DFT (r2SCAN) run on potassium metatantalate (Pm-3m, no. 221), cubic perovskite lattice, sheared along [110] on the (001) plane, other strains unconstrained finished: stiffness of the softest long-wavelength acoustic wave (at 3.5% shear strain) = 106.0 GPa